Simulation summary

compound & space group & system & method & remark & result \\
\hline
CuFeO3 & R-3 & - & Boltzmann equation in the hybrid HSE06 & - & mean relative phonon linewidth at 300 K (HSE06) 1.4 % \\
AlB2BiO6 & R-3 & carriers: electrons & HSE06 & - & HSE06 electron effective mass along the lightest direction without SOC 1.74 m₀; maximum eigenvalue of the non-SOC HSE06 electron effective mass tensor 2.26 m₀; assured m*_DOS,e (HSE06, no SOC) 6.32 m₀; electron Fermi surface complexity factor (HSE06, no SOC) 7.6; assured electron Fermi-surface complexity factor Nv*K* from non-SOC HSE06 7.6; minimum vertical CB1–CB2 splitting near the conduction band edge (HSE06, no SOC) 0.16 eV \\
TlSc(SO4)2 & P-3m1 & - & HSE06 & - & calculated smallest valence-to-conduction band separation at the same k-point 6.21 eV \\
Sr4SbI5 & C2/m & - & HSE06 & - & calculated electronic band gap 2.17 eV \\
Gd2O5Ti & Pnma & temperature: 300, mass of: Gd, mass: 56.5 & Boltzmann equation in r²SCAN+U, with Gd's mass set to 56.5 & without scattering by spins & κph along b (300 K, Peierls–Boltzmann equation, r²SCAN+U, mass substitution on one element) 11.61 W/(m·K); c-axis lattice thermal conductivity at 300 K from the Boltzmann transport equation in r2SCAN+U with the atomic mass of one element modified 6.29 W/(m·K) \\
AlBCu2Se4 & I-4 & - & r²SCAN+rVV10 & - & V/N 19.0 Å³ per atom \\
betaII-lithium iron orthosilicate & - & - & r²SCAN+U & - & bulk modulus 98 GPa \\
Y3MgAl & Cmcm & wavelength: 555, thickness: 200 & GGA-PBEsol & - & b* color value (+ yellow, − blue) 1; chroma C* 1; flat-surface absorptance averaged over the solar spectrum 43 %; visible light transmittance of a film 200 nm thick 0.00 %; photon-energy span of the hyperbolic band 0.00 eV; absolute reflectance anisotropy between polarizations at 555 nm 3 points \\